Computed values

Compound & Symmetry & Method & Bulk modulus [GPa] & measured \\
\hline
phosphorus oxynitride & Cc & r²SCAN & 58 & PON (cristobalite-type, I-42d): bulk modulus = 83 GPa (298 K, nonhydrostatic compression, Birch-Murnaghan fit spanning a subtle transition at 12-20 GPa, synchrotron X-ray diffraction) \\
BiLaTeO$_{6}$ & P2$_{1}$2$_{1}$2$_{1}$ & r²SCAN & 116 & - \\